DFT results

formula, space group, method, formation energy [eV per atom]
AuHfNbTi, #99, HSE06, -0.2
AgHf2NZr, #123, PET-OMat-S (machine-learned potential), -0.8
AlAs7Ga3In3, #160, r2SCAN, -0.4
Ba6O8Zr, #225, PBEsol, -2.8
Cu9RhSn2, #71, PBEsol, 0.0
Ge2La2NbZr, #71, PET-OMat-S (machine-learned potential), -0.6
HfSe2, #70, SG4, -1.3
Ba2CdH6, P-3m1, revTPSS, -0.4